Calculated properties

Sb impurity at the Σ9 (114)[1-10] symmetric tilt grain boundary in body-centered cubic Mo, Γ = 1/0.84 atoms/nm²
functional: DFT (r2SCAN)
remark: not checked against measurements
surface segregation energy from a substitutional site in bulk Mo, solute left at its as-cleaved site (negative if bound): -2.76 eV